Computed values

- rhombohedral Ti5NbFe4 in R-3m, (0001) face, spin-restricted: r2SCAN surface energy 2.0 J/m²
- triclinic C20H4B2F10 in P-1, (01-1) face: r²SCAN+rVV10 surface energy 0.1 J/m²
- orthorhombic Zr3Co in Cmcm, (001) face: r2SCAN surface energy 1.8 J/m²
- Mg3BN3 in P63/mmc, (20-21) surface: r2SCAN (remark: may be polar) surface energy 1.4 J/m²
- Li2CaI4 in C2/m, (100) surface: r²SCAN+rVV10 surface energy 0.1 J/m²
- hexagonal NaBaAs in P-62m, (11-22) face: r2SCAN surface energy 0.6 J/m²
- orthorhombic CaPb3Se4 in Cmmm, (130) face: r²SCAN+rVV10 surface energy 0.5 J/m²
- mu-Ta7Fe6, (10-11) face: r2SCAN surface energy 2.9 J/m²